Calculated properties

At the HSE level, In_Te in free-standing monolayer 2H-MoTe2 (remark: such sites, shapes and spins missed their lab check) shows a total magnetic moment (spin only) in charge state -1 of 0.0 μB, a d_min(In–Mo) in charge state -1 of 2.72 Å and a q_Bader(In), charge state -1 of 0.35 e.